HSE06 gives orthorhombic Au6LiAg [Cmmm, No. 65] a ΔEf of -0.18 eV atom⁻¹.

PBEsol gives orthorhombic TlInS [Cmcm, No. 63] (biaxially strained by -0.8% in the (001) plane) (remark: without LO-TO splitting) a maximum zone-center phonon frequency (no LO-TO splitting) of 208 cm⁻¹.